Calculated properties

r2SCAN meta-GGA predicts that an O atom (bonded to 1 In and 2 Ga at 1.84 to 2.11 Å) (the lower in coupling of 2 such) in low-density a-InGaZnO$_{4}$ model with ρ = 5.24 g·cm⁻³ (sample 1, generated by quenching, no defect introduced) (remark: such values missed their lab check; a learned potential made the glass) has an electric quadrupole coupling constant C_Q of the O-17 nucleus of -4.99 MHz and an electric-field-gradient (EFG) asymmetry η of 0.70.